First-principles data

PBEsol predicts that the band of the Si-O stretch of OH bonded to Hf and Si (one mode per cell) at the reacting site before the step O-HfCl3* + H2O → O-HfCl2(OH)* + HCl (earlier: HfCl4 binds at O-H and loses Cl as HCl) on alpha-cristobalite SiO2 (101) surface carrying 4.9 × 10¹⁴ single silanols/cm² (slab model with a cell area of 1.6 nm²) (remark: such values missed their lab check in r2SCAN+rVV10; less sure, as it couples to atoms that were held) has an ω_harm of 807 cm⁻¹.